AlHI2* → AlHI* + I* on the Al-terminated θ-CuAl2(001) surface
functional: rev-vdW-DF2
remark: this method missed its lab check
forward barrier Ea,fwd, referenced to the adsorbed reactant: 0.16 eV
transition-state level on the energy profile, with the gas-phase reactant as zero: -1.87 eV

elementary step CH3NH2* + * → CH3NH* + H* on W(110)
functional: r²SCAN+rVV10//rev-vdW-DF2
remark: the same calculation in rev-vdW-DF2 missed its lab check
forward barrier Ea,fwd, referenced to the adsorbed reactant: 0.85 eV
transition-state level on the energy profile, with the gas-phase reactant as zero: -0.68 eV

the reaction CH2NH* → CHNH* + H* on Al-terminated RuAl(100)
functional: r²SCAN+rVV10//rev-vdW-DF2
remark: the same calculation in rev-vdW-DF2 missed its lab check
forward barrier Ea,fwd, referenced to the adsorbed reactant: 0.68 eV
transition-state level on the energy profile, with the gas-phase reactant as zero: -1.01 eV

the reaction Al(CH3CH(CH3)O)I2* → AlI2* + CH3CH(CH3)O* on Al-terminated γ-TiAl(110)
functional: RPBE//rev-vdW-DF2
forward barrier Ea,fwd, referenced to the adsorbed reactant: 0.78 eV
transition-state level on the energy profile, with the gas-phase reactant as zero: -0.74 eV

elementary step N(CH3)2* → CH3NCH2* + H* on the Si-terminated (011) surface of IrSi (axes b < a < c)
functional: r²SCAN+rVV10//rev-vdW-DF2
remark: the same calculation in rev-vdW-DF2 missed its lab check
forward barrier Ea,fwd, referenced to the adsorbed reactant: 0.65 eV

transfer of the cyclo-CCHCHCHCHCH ligand from the Ru adatom of Ru(cyclo-CCHCHCHCHCH)* to the Ru(0001) surface
functional: rev-vdW-DF2
remark: this method missed its lab check
forward barrier Ea,fwd, referenced to the adsorbed reactant: 0.36 eV

reaction Mo(C6H6)2* → Mo(cyclo[CCHCHCHCHCH])(C6H6)* + H* on Mo(110) precovered with 4.6 O per nm², slab cell with a surface area of 1.75 nm²
functional: r²SCAN+rVV10//rev-vdW-DF2
remark: the same calculation in rev-vdW-DF2 missed its lab check on clean surfaces' barriers
forward barrier Ea,fwd, referenced to the adsorbed reactant: 0.77 eV
transition-state energy relative to that on the clean surface, both referenced to the gas phase: 0.20 eV

the reaction HCHO* → CH2* + O* on Si-terminated PtSi(011) (axes b < a < c)
functional: r²SCAN+rVV10//rev-vdW-DF2
remark: the same calculation in rev-vdW-DF2 missed its lab check
forward barrier Ea,fwd, referenced to the adsorbed reactant: 1.08 eV
transition-state level on the energy profile, with the gas-phase reactant as zero: -1.27 eV

Br atom transfer from adsorbed SiBr2Cl to the Si-terminated NbSi2(10-12) surface, leaving SiBrCl*
functional: r²SCAN+rVV10//rev-vdW-DF2
remark: the same calculation in rev-vdW-DF2 missed its lab check
forward barrier Ea,fwd, referenced to the adsorbed reactant: 0.17 eV

the reaction MoCl* → Mo* + Cl* on Si-terminated tetragonal MoSi2(112) precovered with 7.3 Si per nm², 1.24 nm² cell
functional: optB88-vdW//rev-vdW-DF2
remark: the same calculation in rev-vdW-DF2 missed its lab check on clean surfaces' barriers; the surface itself rearranges; the layer rearranges into a higher form than its reference, and a lower one may exist; the saddle has no imaginary mode on a rigid slab; the search may have missed a lower arrangement of the layer
forward barrier Ea,fwd, referenced to the adsorbed reactant: 0.34 eV

cleavage of hydrogen from surface-bound CH2C, with CHC and H both staying adsorbed, on C54-TiSi2(111) terminated by silicon
functional: rev-vdW-DF2
remark: this method missed its lab check
forward barrier Ea,fwd, referenced to the adsorbed reactant: 1.06 eV

the reaction SiN* → N* + Si* on Al/Rh-terminated RhAl(110)
functional: optB88-vdW//rev-vdW-DF2
remark: the same calculation in rev-vdW-DF2 missed its lab check; only an estimate, as no saddle converged
forward barrier Ea,fwd, referenced to the adsorbed reactant: 1.14 eV

the reaction CHCCHCO* → CCCHCO* + H* on Co(0001)
functional: optB88-vdW//rev-vdW-DF2
remark: the same calculation in rev-vdW-DF2 missed its lab check
forward barrier Ea,fwd, referenced to the adsorbed reactant: 1.06 eV
transition-state level on the energy profile, with the gas-phase reactant as zero: -2.62 eV

surface reaction IrF_ad → Ir_ad + F_ad on Si/Ir(111) (Si precoverage 16.5 atoms nm⁻²), slab cell with a surface area of 1.03 nm²
functional: r²SCAN+rVV10//rev-vdW-DF2
remark: the same calculation in rev-vdW-DF2 missed its lab check on clean surfaces' barriers; the surface itself rearranges; the layer rearranges into a lower form than its reference; the layer has a lower arrangement that the search missed; the barrier may be far too high, as the path may not begin at the reactant's lowest pose; counts from the reactant's rearranged layer; the top may be too high, as its layer is in a higher form than the reactant's; the layer is metastable
forward barrier Ea,fwd, referenced to the adsorbed reactant: 0.68 eV

reaction RhCp(CO)2* → Rh(CO)2* + (Cp)* on Rh(111)
functional: optB88-vdW//rev-vdW-DF2
remark: the same calculation in rev-vdW-DF2 missed its lab check; it probably has a faster way to split; DFT didn't follow the whole path
forward barrier Ea,fwd, referenced to the adsorbed reactant: 0.44 eV
transition-state level on the energy profile, with the gas-phase reactant as zero: -2.74 eV

the reaction SiCH3* → CH3* + Si* on Ni-terminated δ-Ni2Si(100) (axes b < a < c)
functional: optB88-vdW//rev-vdW-DF2
remark: the same calculation in rev-vdW-DF2 missed its lab check; the surface itself rearranges
forward barrier Ea,fwd, referenced to the adsorbed reactant: 0.92 eV